Simulation summary

We ran r2SCAN on Ni on In's site at the In core of the 30° Shockley partial in InP [F-43m] (Burgers vector 1/6⟨112⟩, line along ⟨110⟩, glide plane (111), core structure: glide set, with its core atoms paired along the line, one defect per 16.7 Å of line) and found that its nearest-neighbor distance of Ni in bulk, q = -1 is 2.32 Å, its Löwdin charge of Ni in the bulk, charge state -1 is 0.86 e and its Hirshfeld magnetic moment of Ni in the bulk in charge state -1 is 1.29 μ_B.